Computed values

Formula & Symmetry & Case & Method & Remark & Result \\
\hline
Cu$_3$Ni & Pm$\bar{3}$m & - & linear response in r2SCAN & - & r2SCAN electron-phonon coupling constant λ including any spin-orbit correction 0.10 \\
Ga$_6$Pd$_4$Ba & P$\bar{6}$m2 & - & r2SCAN & - & magnetic moment per atom 0.0 Bohr magnetons per atom \\
CuBe2GaS4 & I-42m & temperature: 300, mass of: S, mass: 79.0 & Boltzmann equation in r2SCAN, with S's mass set to 79 & - & share of κ$_{lat}$ due to interband phonon tunnelling at 300 K (r2SCAN, Boltzmann equation, mass substitution on one element) 0.62 %; r2SCAN BTE 4ph share of heat-carrying phonon scattering at T = 300 K with mass substitution on one element 7.7 %; mean free path above which phonons carry half of the heat at 300 K (Boltzmann transport equation, r²SCAN, altered mass for one element) 202.2 nm; κ$_{ph}$,a (300 K, r2SCAN BTE, modified mass for one atomic species) 21.76 W m⁻¹ K⁻¹; b-direction κ$_{ph}$ at 300 K from the Peierls–Boltzmann equation at the r²SCAN level, with one element assigned a different atomic mass 21.76 W m⁻¹ K⁻¹; phonon thermal conductivity in the c direction at 300 K from the BTE with r2SCAN force constants and one element assigned a different mass 19.25 W m⁻¹ K⁻¹ \\
CrMoO4 & C2/m & - & Boltzmann equation in r2SCAN+U & without scattering by spins & lattice thermal conductivity anisotropy κ$_{max}$/κ$_{min}$ at 300 K (r2SCAN+U, BTE) 1.84; lattice thermal conductivity along the least conductive direction at 300 K (BTE, r2SCAN+U) 12.23 W m⁻¹ K⁻¹; r2SCAN+U direction-averaged lattice thermal conductivity κ$_L$ at 300 K 18.16 W m⁻¹ K⁻¹ \\
VIrO$_5$ & C2/c & - & r2SCAN & - & largest atomic magnetic moment 0.31 μB; saturation magnetic polarisation J$_s$ 0.00 T; ferromagnetic stabilization energy relative to the lowest competing magnetic order -5 meV per magnetic atom \\
beta-VO$_5$S & - & - & derived from Berry phases for the Born charges (r2SCAN+U) & - & largest principal Born effective charge of V 5.68 e \\
Tb$_2$CTe & R$\bar{3}$m & temperature: 300 & r2SCAN & - & Γ$_{4ph}$/Γ$_{total}$ of heat-carrying phonons at 300 K (r2SCAN, BTE) 13.0 %; phonon mean free path at 50% cumulative lattice thermal conductivity at 300 K (BTE, r2SCAN) 14.3 nm \\
Sc$_3$SbTe$_2$ & Immm & - & Meep, on r2SCAN+rVV10 & - & wire-grid extinction ratio (ER) at λ = 193 nm 24.9 dB; TM transmittance of the wire-grid polarizer at 193 nm 28 % \\